[r2SCAN+rVV10] LiTlTeSe3 (Cmcm): electronic density of states at the Fermi level N(EF) = 0.14 per eV per atom
[r²SCAN] NbIr (P21/m): electronic density of states at the Fermi level N(EF) = 0.60 per eV per atom
[r²SCAN] ScIr5Ga4 (P4/mmm): electronic density of states at the Fermi level N(EF) = 0.25 per eV per atom
[r²SCAN] Y3Au2 (P4/mbm): electronic density of states at the Fermi level N(EF) = 1.25 per eV per atom
[r²SCAN] YWFe6Co5 (Imm2): electronic density of states at the Fermi level N(EF) = 0.64 per eV per atom
[r²SCAN] Li3Hg2Tl (P4/mmm): electronic density of states at the Fermi level N(EF) = 0.29 per eV per atom
[r2SCAN+rVV10] Tl3PaPu2Se6 (C2/m): electronic density of states at the Fermi level N(EF) = 0.69 per eV per atom
[r²SCAN] Sr2Ga3Si2 (C2/m): electronic density of states at the Fermi level N(EF) = 0.35 per eV per atom
[r²SCAN] LaNi3Pd2 (P6/mmm): electronic density of states at the Fermi level N(EF) = 0.71 per eV per atom
[r2SCAN+rVV10] IrIBr6 (C2/m): electronic density of states at the Fermi level N(EF) = 0.67 per eV per atom
[r²SCAN] Fe15Pd (Pm-3m): electronic density of states at the Fermi level N(EF) = 0.66 per eV per atom
[r²SCAN] Pt5Cu3 (R-3m): electronic density of states at the Fermi level N(EF) = 0.51 per eV per atom
[r²SCAN] Mg6Ir2Pt (P-3m1): electronic density of states at the Fermi level N(EF) = 0.20 per eV per atom
[r²SCAN] Y3MnGa3Ge2 (P-62m): electronic density of states at the Fermi level N(EF) = 0.43 per eV per atom
[r²SCAN] Ta3V8Mo (P3m1): electronic density of states at the Fermi level N(EF) = 0.55 per eV per atom
[r²SCAN] Ac2Ir5B4 (Fmmm): electronic density of states at the Fermi level N(EF) = 0.22 per eV per atom
[r²SCAN] ScFeBC (P4/nmm): electronic density of states at the Fermi level N(EF) = 0.30 per eV per atom
[r²SCAN] ScNbSi2 (P2/c): electronic density of states at the Fermi level N(EF) = 0.38 per eV per atom
[r²SCAN] Ca2Pt3Cu (P63/mmc): electronic density of states at the Fermi level N(EF) = 0.44 per eV per atom
[r²SCAN] HfTiCSb (P63mc): electronic density of states at the Fermi level N(EF) = 0.55 per eV per atom
[r²SCAN] Ca2PdZn3Ge4 (P-4m2): electronic density of states at the Fermi level N(EF) = 0.34 per eV per atom
[r²SCAN] Ni3Pd2Se8 (C2/m): electronic density of states at the Fermi level N(EF) = 0.48 per eV per atom
[r²SCAN] Ta3Ru5 (Cmmm): electronic density of states at the Fermi level N(EF) = 0.57 per eV per atom
[r2SCAN+rVV10] CaYAuTe3 (C2/m): electronic density of states at the Fermi level N(EF) = 0.020 per eV per atom
[r²SCAN] Pt3CuSn (C2/c): electronic density of states at the Fermi level N(EF) = 0.39 per eV per atom
[r2SCAN+rVV10] Mn2VSe3 (P21/m): electronic density of states at the Fermi level N(EF) = 0.26 per eV per atom
[r²SCAN] BaLaPd8B2 (P6/mmm): electronic density of states at the Fermi level N(EF) = 0.29 per eV per atom
[r²SCAN] La2NiPdC (P4/mmm): electronic density of states at the Fermi level N(EF) = 0.44 per eV per atom
[r2SCAN+rVV10] Sr2N (P-3m1): electronic density of states at the Fermi level N(EF) = 0.28 per eV per atom
[r²SCAN] BaCeZn2Si2 (P-3m1): electronic density of states at the Fermi level N(EF) = 0.64 per eV per atom
[r2SCAN+rVV10] CsSnI4 (Cmcm): electronic density of states at the Fermi level N(EF) = 0.25 per eV per atom
[r²SCAN] CeCm5N6 (C2/m): electronic density of states at the Fermi level N(EF) = 0.24 per eV per atom